| Crystal | Symmetry | Case | Theory | Substitution energy [eV] |
|---|---|---|---|---|
| Sc2BiS | R-3m, #166 | selenium-for-sulfur substitution, 1/7 substitution | r2SCAN+rVV10 | 0.6 |